ZnAu4 (space group I4/m)
functional: DFT (r2SCAN)
E_form: -0.1 eV per atom

SnRh3LaB (space group Cmcm)
functional: DFT (r2SCAN)
number of 5s electrons per tin atom in filled states: 1.3
band center ε_5s − EF of occupied Sn states: -8.07 eV
number of 5p electrons per tin atom in filled states: 2.6
band center ε_5p − EF of occupied Sn states: -3.14 eV
number of 2p electrons per boron atom in filled states: 2.3
band center ε_2p − EF of occupied B states: -4.47 eV

PaLa3Sr2N6 (space group C2/m)
functional: DFT (r2SCAN)
energy above hull (E_hull): 13 meV/atom
E_coh per atom: 5.71 eV per atom
ρ_calc: 6.95 g/cm³
spin-orbit-corrected formation energy per atom: -1.509 eV per atom

Pd3CaBa2Sb4 (space group P-4m2)
functional: r2SCAN+rVV10
C_abs/V of a small sphere in water (400–700 nm): 18 μm²/μm³
C_abs/V of a small sphere in water (700–1350 nm): 12 μm²/μm³

Y13Lu3O24 (space group P1)
functional: DFT (r2SCAN)
calculated band gap: 4.4 eV

Co2Hf3Si3 (space group Cmcm)
functional: DFT (r2SCAN)
volume dependence of the magnetic moment, ∂ln m/∂ln V: 3.53
bulk modulus under hydrostatic loading: 177 GPa

CuTe2Br (space group P21/c)
functional: r2SCAN+rVV10 shifted to the HSE06 gap
long-wavelength refractive index: 3.04
high-frequency relative permittivity: 9.24
refractive index at a wavelength of 589 nm: 3.69
optical birefringence (λ → ∞): 0.311
optical anisotropy Δn (589 nm): 0.364
direct absorption onset at α = 1 μm⁻¹: 1.65 eV

MgIn3Ga3 (space group R-3)
functional: DFT (r2SCAN)
imaginary part of the interband dielectric function at 3 eV: 5.3
imaginary part of the interband dielectric function at 5 eV: 1.1

NpScAcO6 (space group P-31c)
functional: r2SCAN+U
minimum Np–O interatomic distance: 2.06 angstrom
minimum Sc–O interatomic distance: 2.11 angstrom
minimum Ac–O interatomic distance: 2.55 angstrom

NpCrOSe2 (space group C2/m)
functional: DFT (r2SCAN)
3d-projected local density of states at the Fermi level per eV per chromium atom: 0.13
6d-projected local density of states at the Fermi level per eV per neptunium atom: 0.030
5f-projected local density of states at the Fermi level per eV per neptunium atom: 0.86
2p-projected local density of states at the Fermi level per eV per oxygen atom: 0.059
4p-projected local density of states at the Fermi level per eV per selenium atom: 0.046

Al3Ru4B2 (space group P4/mmm)
functional: DFT (r2SCAN)
mean Bader effective charge QB of Ru: -1.28 e
mean Bader effective charge QB of Al: 1.97 e
mean Bader effective charge QB of B: -0.40 e

Zr2ScSb2 (space group P4/mbm)
functional: DFT (r2SCAN)
electronic DOS at the Fermi energy: 0.51 per eV per atom